Computed values

FePb$_2$TaO$_6$ [C2/m]; DFT-PBEsol; net magnetic moment 0.50 μB per atom
BaSrHf2O6 [Imm2], at 20 GPa; vdW-DF-C09; volume 12.7 Å³ per atom
Co$_3$Cu$_2$ [P3m1]; DFT-r2SCAN; net magnetic moment 1.09 μB per atom
Bi$_4$SeTe$_5$, sheet, uniaxial strain of +1.2% in the sheet plane, transverse to the shortest primitive vector; HSE06@PBE; electron affinity 4.36 eV
lead(II) oxide, sheet, uniaxially strained by +2% along a shortest lattice vector, transverse dimensions unchanged; PBE0@PBE; calculated smallest direct gap 4.670 eV
FeBi2Se4, sheet, +3% biaxial strain in its plane; DFT (LDA); net magnetic moment 0.56 μB per atom
BaSrNbZrO$_6$ [Pmmm]; MACE-MPA-0 (machine-learned potential); formation energy -3.12 eV per atom
GaScN$_2$ [Cm]; DFT-PBEsol; mean electron effective mass 0.35 electron masses